Computed values

Task: estimate the r2SCAN meta-GGA result for a neutral Cd vacancy in CdIn2Se4 (P-42m) (28-atom cell).
Answer: net magnetic moment of the simulation cell (spin only) 2 μ_B and maximum local spin moment 0.299 μ_B

Q: What does DFT-LDA give for triclinic Ga$_3$Al$_9$O$_{16}$N$_2$ (#1) (near configuration)?
A: The net magnetic moment of the simulation cell (spin only) is 2 μ_B and the maximum local spin moment is 0.965 μ_B.

Q: What does r2SCAN meta-GGA give for a neutral K vacancy in K2GeF6 (P-3) (27-atom cell)?
A: The net magnetic moment of the simulation cell (spin only) is 1 μ_B and the maximum local spin moment is 0.077 μ_B.

Task: estimate the DFT (PBE) result for a neutral vacant Li site in rhombohedral NaLiNb$_2$O$_6$ (#146) (simulation box of 40 atoms).
Answer: net magnetic moment of the simulation cell (spin only) 0.957 μ_B and maximum local spin moment 0.064 μ_B

Task: estimate the DFT (PBE) result for a neutral Li-on-Al antisite (site 1 of 2) in Li2AgAl3O6 (C2/m) (36-atom cell) (remark: doubtful).
Answer: net magnetic moment of the simulation cell (spin only) 2 μ_B

Task: estimate the DFT (PBEsol) result for a Cl atom occupying an O lattice site (4-fold site) in monoclinic ZrO$_2$ (#14) (1 in every 16 substituted).
Answer: net magnetic moment of the simulation cell (spin only) 0.999 μ_B and maximum local spin moment 0.249 μ_B

Q: What does DFT (PBEsol) give for a La atom occupying a Ba lattice site in rock-salt BaS (#225) (25% La substitution) (remark: doubtful)?
A: The net magnetic moment of the simulation cell (spin only) is 0.201 μ_B and the maximum local spin moment is 0.057 μ_B.

Q: What does RPBE give for a F atom occupying an O lattice site (site 1 of 4) in orthorhombic ScAlTa$_2$O$_8$ (#44) (1 in every 24 substituted) (remark: doubtful)?
A: The net magnetic moment of the simulation cell (spin only) is 0.000 μ_B and the maximum local spin moment is 0.000 μ_B.

Task: estimate the r²SCAN+rVV10 result for an O atom occupying a F lattice site in rutile NiF$_2$ (-0.8% (001) epitaxial strain, dopant fraction 1/16).
Answer: net magnetic moment of the simulation cell (spin only) 1 μ_B and maximum local spin moment 1.774 μ_B

Task: estimate the DFT-LDA result for a neutral vacant Sc site (site 1 of 2) in rhombohedral Y$_2$Sc$_3$N$_5$ (#166) (simulation box of 30 atoms) (remark: doubtful: the moment doesn't fit the electron count, so bands are partly filled on this k-mesh).
Answer: net magnetic moment of the simulation cell (spin only) 1.856 μ_B and maximum local spin moment 0.215 μ_B

Task: estimate the r2SCAN meta-GGA result for neutral Ti on the Sr site in cubic SrTiO$_3$ (#221) (simulation box of 40 atoms).
Answer: net magnetic moment of the simulation cell (spin only) 2.001 μ_B and maximum local spin moment 1.686 μ_B

Task: estimate the optB88-vdW result for a neutral vacant N site (site 1 of 6) in trigonal In$_2$Ga$_3$AlN$_6$ (#156) (simulation box of 48 atoms) (remark: doubtful).
Answer: net magnetic moment of the simulation cell (spin only) 0.226 μ_B and maximum local spin moment 0.038 μ_B

Q: What does DFT (PBEsol) give for a neutral vacant Mg site (site 2 of 3) in beta-Mg$_2$SiO$_4$ (simulation box of 28 atoms)?
A: The net magnetic moment of the simulation cell (spin only) is 2 μ_B and the maximum local spin moment is 0.520 μ_B.

Task: estimate the DFT (PBEsol) result for N substituting for O in scheelite SrWO4 (I41/a) (6.25% N).
Answer: net magnetic moment of the simulation cell (spin only) 1 μ_B and maximum local spin moment 0.467 μ_B

Task: estimate the HSEsol result for a neutral H interstitial in ScInAlN3 (P3m1) (24-atom cell) (remark: doubtful).
Answer: net magnetic moment of the simulation cell (spin only) 0.000 μ_B and maximum local spin moment 0.000 μ_B

Task: estimate the r2SCAN meta-GGA result for a neutral vacant Bi site in mullite-type Bi$_2$Al$_4$O$_9$ (simulation box of 30 atoms).
Answer: net magnetic moment of the simulation cell (spin only) 1 μ_B and maximum local spin moment 0.539 μ_B

Q: What does DFT (PBEsol) give for Nb substituting for Mo in Na2MoO4 (Fd-3m) (1 in 4)?
A: The net magnetic moment of the simulation cell (spin only) is 1 μ_B and the maximum local spin moment is 0.178 μ_B.

Task: estimate the DFT-LDA result for a neutral vacant In site (site 4 of 4) in triclinic In$_4$Ga$_2$P$_3$As$_3$ (#1) (simulation box of 24 atoms) (remark: doubtful).
Answer: net magnetic moment of the simulation cell (spin only) 0.001 μ_B and maximum local spin moment 0.000 μ_B

Q: What does AM05 give for a Pb atom occupying an Al lattice site (site 2 of 5) in rhombohedral ordered AlP$_{0.4}$As$_{0.6}$ (#160) (1 in every 20 substituted) (remark: doubtful: the moment doesn't fit the electron count, so bands are partly filled on this k-mesh)?
A: The net magnetic moment of the simulation cell (spin only) is 0.535 μ_B and the maximum local spin moment is 0.075 μ_B.

Task: estimate the DFT (PBEsol) result for a C atom occupying a N lattice site in AlN (2.78% C substitution).
Answer: net magnetic moment of the simulation cell (spin only) 1 μ_B and maximum local spin moment 0.321 μ_B

Task: estimate the DFT (PBEsol) result for a P atom occupying an O lattice site in rutile SnO$_2$ (#136) (1 in every 16 substituted).
Answer: net magnetic moment of the simulation cell (spin only) 0.969 μ_B and maximum local spin moment 0.367 μ_B

Task: estimate the optB86b-vdW result for a neutral vacant Nb site in full-Heusler NbFe$_2$Al (#225) (simulation box of 32 atoms) (remark: doubtful: the moment doesn't fit the electron count, so bands are partly filled on this k-mesh).
Answer: net magnetic moment of the simulation cell (spin only) 4.327 μ_B and maximum local spin moment 0.657 μ_B

Q: What does PBE+D3(BJ) give for a Se atom occupying an As lattice site in wurtzite AlAs (1 in every 18 substituted) (remark: doubtful)?
A: The net magnetic moment of the simulation cell (spin only) is 0.000 μ_B and the maximum local spin moment is 0.000 μ_B.

Q: What does DFT (PBEsol) give for a Cr atom occupying a Mo lattice site in wolframite-type MnMoO$_4$ (#13) (1 in every 4 substituted)?
A: The net magnetic moment of the simulation cell (spin only) is 1.923 μ_B and the maximum local spin moment is 2.503 μ_B.

Q: What does TPSS give for Pb substituting for In in InAl3O6 (R3) (1 in 4)?
A: The net magnetic moment of the simulation cell (spin only) is 1 μ_B and the maximum local spin moment is 0.243 μ_B.

Task: estimate the DFT (PBE) result for a Mn atom occupying a Si lattice site in monoclinic Ge$_5$Si (#4) (1 in every 4 substituted).
Answer: net magnetic moment of the simulation cell (spin only) 3 μ_B and maximum local spin moment 3.126 μ_B

Q: What does r²SCAN+D3(BJ)-ATM give for a Si atom occupying a B lattice site (site 1 of 4) in trigonal AlBN$_2$ (#156) (25% Si substitution)?
A: The net magnetic moment of the simulation cell (spin only) is 1 μ_B and the maximum local spin moment is 0.134 μ_B.

Task: estimate the r2SCAN meta-GGA result for a substitutional Ge atom in a sheet of P (1 in every 32 substituted).
Answer: net magnetic moment of the simulation cell (spin only) 1 μ_B and maximum local spin moment 0.232 μ_B

Task: estimate the PBEsol+U result for a Fe atom occupying a W lattice site (next to 6 S) in a sheet of W$_2$MoS$_4$Se$_2$ (25% Fe substitution).
Answer: net magnetic moment of the simulation cell (spin only) 2 μ_B and maximum local spin moment 2.908 μ_B

Task: estimate the r2SCAN meta-GGA result for a neutral vacant Sr site (next to 3 Se and 3 Te) in hexagonal Sr$_3$SeTe$_2$ (#187) (simulation box of 24 atoms) (remark: doubtful: the moment doesn't fit the electron count, so bands are partly filled on this k-mesh).
Answer: net magnetic moment of the simulation cell (spin only) 1.442 μ_B and maximum local spin moment 0.190 μ_B

Q: What does PBE+D3 give for a neutral vacant Mg site (site 1 of 2) in rhombohedral Mg$_2$SnGeO$_6$ (#146) (simulation box of 40 atoms)?
A: The net magnetic moment of the simulation cell (spin only) is 2 μ_B and the maximum local spin moment is 0.332 μ_B.

Task: estimate the DFT (PBEsol) result for N substituting for O (next to 2 Hf) in Ba3Hf2SnO9 (P-3m1) (1 in 18).
Answer: net magnetic moment of the simulation cell (spin only) 1 μ_B and maximum local spin moment 0.599 μ_B